DFT results

formula, space group, case, theory, remark, result, experiment
W₆Si₃CN₂, "P2, #3", -, rev-vdW-DF2, -, density of states within about 0.4 eV of the Fermi level 0.412 states/eV per atom, -
Sc4C2SbP, P-6m2, -, r2SCAN, -, density of states within about 0.4 eV of the Fermi level 0.217 states/eV per atom, -
SrIrIn₂Ga₂, "Pmma, #51", "neutral Ir vacancy (VIr), periodic cell with 24 atoms", BLYP, -, density of states within about 0.4 eV of the Fermi level 0.340 states/eV per atom, -
Nb6Ta5Ti, Immm, -, r2SCAN, -, density of states within about 0.4 eV of the Fermi level 1.411 states/eV per atom, -
Nb₁₂Cu₃Pb, "Fm3̄, #202", -, rVV10, -, density of states within about 0.4 eV of the Fermi level 1.277 states/eV per atom; energy of mixing from Nb3Cu and Nb3Pb in the Pm-3n structure 30.63 meV/atom, -
V11Ru, Immm, -, SOGGA, -, density of states within about 0.4 eV of the Fermi level 1.343 states/eV per atom, -
Nb2CuZn3, P63/mmc, -, r2SCAN, -, density of states within about 0.4 eV of the Fermi level 0.806 states/eV per atom, -
Sc₂IrCo₃, "R3̄m, #166", "neutral Sc vacancy (VSc), periodic cell with 24 atoms", PBEsol+SOC, -, "density of states within about 0.4 eV of the Fermi level 1.212 states/eV per atom; net spin moment of the cell 7.928 μB; largest spin moment on one atom 0.762 μB; largest orbital moment on one atom, in size 0.060 μB", -
AgAl, "P3̄, #147", "neutral Ag-on-Al antisite (AgAl), periodic cell with 36 atoms", HSE12, -, density of states within about 0.4 eV of the Fermi level 0.188 states/eV per atom, -
D019 Ti₃In, -, "Al incorporated on the Ti sublattice (AlTi), substituted fraction x = 1/18", PBEsol, -, density of states within about 0.4 eV of the Fermi level 1.215 states/eV per atom, -
BaCd₂, "Imma, #74", "Rb incorporated on the Ba sublattice (RbBa), substituted fraction x = 1/8", r2SCAN, -, density of states within about 0.4 eV of the Fermi level 0.715 states/eV per atom, -
Hf₂V₃Co, "R3̄m, #166", "neutral Hf-on-vanadium antisite (Hf_V), periodic cell with 24 atoms", HSE06, -, density of states within about 0.4 eV of the Fermi level 0.585 states/eV per atom, -
SrMgPt₂Sn, "I4̄m2, #119", "neutral Mg-on-Pt antisite (MgPt), periodic cell with 25 atoms", r²SCAN+SOC, -, density of states within about 0.4 eV of the Fermi level 0.455 states/eV per atom, -
ordered Hf₀.₆Ti₀.₄Se₁.₈Te₀.₂, "P3m1, #156", "Nb incorporated on the Hf sublattice (NbHf) (site 1 of 3), substituted fraction x = 1/9", r2SCAN, -, density of states within about 0.4 eV of the Fermi level 0.282 states/eV per atom, -
ScHfCo4, F-43m, "neutral Hf vacancy, 24-atom cell", PBEsol, -, density of states within about 0.4 eV of the Fermi level 1.280 states/eV per atom; spin polarisation near the Fermi level -28.76 %; net spin moment of the cell 8.812 μB; largest spin moment on one atom 0.756 μB, -
Nb₂Mn₃Pt, "R3̄m, #166", "Ag incorporated on the Pt sublattice (AgPt), substituted fraction x = 1/4", LDA, -, density of states within about 0.4 eV of the Fermi level 1.190 states/eV per atom, -
trigonal BaSi2, P-3m1, "neutral K interstitial, 54-atom cell", HISS, "doubtful: the cells may differ in a second way, such as a distortion that only some of them made, so their differences needn't come from the stated change", density of states within about 0.4 eV of the Fermi level 0.234 states/eV per atom, -
HfPd₁₄Al, "P4/mmm, #123", "neutral C interstitial (Cᵢ), periodic cell with 32 atoms", HSE06, -, density of states within about 0.4 eV of the Fermi level 0.533 states/eV per atom, -
MnFe₅Ni₆, "P4/mmm, #123", "Co incorporated on the Ni sublattice (CoNi) (site 1 of 3), dopant: Co, 8.33%", r²SCAN+rVV10, -, density of states within about 0.4 eV of the Fermi level 0.672 states/eV per atom; spin polarisation near the Fermi level -58.57 %; net spin moment of the cell 45.62 μB; largest spin moment on one atom 3.665 μB, -
ferrous niobate, "C2/m, #12", -, LDA, -, density of states within about 0.4 eV of the Fermi level 0.439 states/eV per atom; spin polarisation near the Fermi level -99.98 %; largest spin moment on one atom 3.573 μB, "FeNb2O6 (Pbcn): ordered moment 3.87 μB (for Fe, 4.2 K)"
Y₂Ga₂Se, "R3̄m, #166", -, HSEsol, -, density of states within about 0.4 eV of the Fermi level 0.187 states/eV per atom, -
ScZr2Fe, Pnma, -, r2SCAN, -, density of states within about 0.4 eV of the Fermi level 1.032 states/eV per atom, -
ordered W₀.₇₅Mo₁.₂₅N, "Pmm2, #25", "neutral N vacancy (VN) (site 2 of 4), periodic cell with 24 atoms", r²SCAN-L, -, density of states within about 0.4 eV of the Fermi level 0.580 states/eV per atom, -
BiSbAs₂, "Pm, #6", "neutral As vacancy (VAs) (next to 2 Bi and 4 Sb), periodic cell with 32 atoms", OFR2, -, density of states within about 0.4 eV of the Fermi level 0.224 states/eV per atom, -